{"compound": "anticotunnite Li₂O (0 1 0)", "system": "9.3-Å-thick slab", "method": "r2SCAN+rVV10", "ionization potential [eV]": 4.10}
{"compound": "Pd9Te16N2", "space_group": "R3m", "system": "far pair", "method": "DFT-HSE06", "remark": "doubtful: it includes the strain energy of another functional's geometry", "defect pairing energy (negative when pairing is favourable) [eV]": -0.087}